Calculated properties

At the r²SCAN+rVV10 on rescaled r²SCAN geometries level, interstitial I in CoSi in P213 (most stable site, I takes a site of Si and pushes that atom out, I next to 6 Co and 7 Si, one Si atom moved from its own site to a site of Co, host Co displaced off the lattice sites, I taken from HI with release of H2) (remark: not checked against measurements; the small cell strains the interstitial, raising its energy) shows an E_sol (no ZPE) of 12.21 eV and an energy of solution corrected for zero-point vibrations using r2SCAN frequencies of 12.23 eV. At the r²SCAN+rVV10 on r²SCAN geometries level, an additional yttrium atom in the amorphous ZrO2 matrix (net charge +3, Fermi energy at midgap, cell average over ground-state sites) (remark: not checked against measurements; a learned potential made the glass) shows a dissolution energy relative to bulk Y of -6.64 eV and a dissolution energy with respect to a free Y atom of -10.98 eV. According to r2SCAN, interstitial F in Ta4N3 in No. 139 (ground-state configuration, F adjacent to 5 Ta and 3 N, for HF reacting to give dissolved F and free H2) (remark: not checked against measurements) has an E_sol (no ZPE) of 2.86 eV and an E_sol (with ZPE) of 2.81 eV. According to r2SCAN, interstitial Li in AlV2C in No. 194 (remark: not checked against measurements) has a dissolution energy of Li, referenced to bulk Li of 2.73 eV.